Computed values

PBEsol run on Ru5Ir3AgCu (space group P3m1), Pd substituting for Ir (site 1 of 3), 11.1% Pd (remark: doubtful) finished: net μ_spin per cell = 1.364 μB
r2SCAN+D3(BJ) run on calcium difluoride (space group P6̄2m, hexagonal), neutral point defect V_Ca (site 1 of 2), simulation box of 27 atoms finished: net μ_spin per cell = 2 μB, maximum spin magnetic moment on a single atom = 0.280 μB
PBEsol run on K2B2ZrO6 (space group R-3m), Ca substituting for K, 1 in 8 (remark: doubtful) finished: net μ_spin per cell = 0.111 μB, maximum spin magnetic moment on a single atom = 0.044 μB
r2SCAN+D3(BJ) run on Al6As5Sb (space group R3), neutral Sb interstitial, 48-atom cell finished: net μ_spin per cell = 1 μB, maximum spin magnetic moment on a single atom = 0.192 μB
vdW-DF-C09 run on HgO₂Rb₂ (space group I4/mmm, tetragonal), point defect N_O, 1-in-18 replacement finished: net μ_spin per cell = 1 μB, maximum spin magnetic moment on a single atom = 0.834 μB
revTPSS run on Al2S2ClBr (space group Cm), neutral Br vacancy, 36-atom cell finished: net μ_spin per cell = 1 μB, maximum spin magnetic moment on a single atom = 0.219 μB
r2SCAN run on β-magnesium molybdate, point defect Ga_Mg (site 2 of 2), 25% Ga substitution finished: net μ_spin per cell = 1 μB
r2SCAN+D3(BJ) run on S₂Se₄Sn₂Ti (space group P3̄m1, trigonal), point defect Sc_Ti, 1-in-4 replacement (remark: doubtful: the moment doesn't fit the electron count, so bands are partly filled on this k-mesh) finished: net μ_spin per cell = 0.556 μB, maximum spin magnetic moment on a single atom = 0.056 μB
LDA run on RbH3O2 (space group Cc), P substituting for O (3-fold site), 1 in 12 finished: net μ_spin per cell = 1 μB, maximum spin magnetic moment on a single atom = 0.083 μB
PBEsol run on Co₄PSi₃Y₂ (space group P4mm, tetragonal), point defect Ni_Co (next to 4 Si), 1-in-16 replacement (remark: doubtful) finished: net μ_spin per cell = 1.996 μB
LDA run on Ge5C (space group P-3m1), neutral C interstitial, 36-atom cell (remark: doubtful) finished: net μ_spin per cell = 0.000 μB
r2SCAN run on calcium hexafluoroplatinate(IV) (space group R3̄, rhombohedral), point defect Al_Pt, 1-in-4 replacement (remark: doubtful) finished: net μ_spin per cell = 1 μB
PBEsol run on BiGaO₃ (space group P1̄, triclinic), neutral point defect V_Bi, simulation box of 30 atoms (remark: doubtful: it relaxed to a cell whose proportions differ from the given one's by over 8%) finished: net μ_spin per cell = 3 μB, maximum spin magnetic moment on a single atom = 0.610 μB
PBEsol+SOC run on chalcopyrite zinc silicon diphosphide (space group I4̄2d, tetragonal), point defect Rh_Si, 12.5% Rh substitution (remark: doubtful: the moment doesn't fit the electron count, so bands are partly filled on this k-mesh) finished: net μ_spin per cell = 0.751 μB, maximum spin magnetic moment on a single atom = 0.220 μB, largest absolute orbital contribution to an atom's magnetic moment = 0.009 μB
PBEsol run on GeIn₂MgO₆ (space group R3, rhombohedral), point defect N_O (site 2 of 2), 1-in-24 replacement finished: net μ_spin per cell = 1 μB, maximum spin magnetic moment on a single atom = 0.597 μB
r2SCAN run on calcium metagermanate wollastonite, point defect Ag_Ca (site 3 of 3), 1-in-6 replacement finished: net μ_spin per cell = 1 μB, maximum spin magnetic moment on a single atom = 0.476 μB
PBEsol run on HNa₃Te (space group Pm3̄m, cubic), point defect Bi_Te, 1-in-8 replacement finished: net μ_spin per cell = 1 μB, maximum spin magnetic moment on a single atom = 0.462 μB
r2SCAN run on SrMg2CrN4 (space group Pmn21), S substituting for N (site 1 of 3), 1 in 16 finished: net μ_spin per cell = 1 μB, maximum spin magnetic moment on a single atom = 0.785 μB
r2SCAN+D3(BJ) run on LaMg₂N₄Nb (space group Pmn2₁, orthorhombic), point defect S_N (site 3 of 3), 1-in-16 replacement finished: net μ_spin per cell = 1 μB, maximum spin magnetic moment on a single atom = 0.231 μB
optB86b-vdW run on magnesium boronitride (space group P4/mmm, tetragonal), point defect Ag_Mg (4-fold site), 1-in-24 replacement (remark: doubtful: the moment doesn't fit the electron count, so bands are partly filled on this k-mesh) finished: net μ_spin per cell = 0.875 μB, maximum spin magnetic moment on a single atom = 0.205 μB
r2SCAN+SOC run on pyrite-type platinum dinitride, point defect Cr_Pt, 1-in-8 replacement (remark: doubtful: the moment doesn't fit the electron count, so bands are partly filled on this k-mesh) finished: net μ_spin per cell = 2.986 μB, maximum spin magnetic moment on a single atom = 2.932 μB, largest absolute orbital contribution to an atom's magnetic moment = 0.016 μB
PBEsol+U run on MgBeZn2Te4 (space group P3m1), Sb substituting for Zn (site 1 of 2), 1 in 8 finished: net μ_spin per cell = 1 μB, maximum spin magnetic moment on a single atom = 0.216 μB
HSE06 run on VCrPd14 (space group P4/mmm), neutral Pd vacancy (site 4 of 5), 32-atom cell (remark: doubtful) finished: net μ_spin per cell = 5.958 μB
r2SCAN run on Li2CuRhO4 (space group P2/m), neutral Li vacancy (6-fold site), 32-atom cell (remark: doubtful) finished: net μ_spin per cell = 1 μB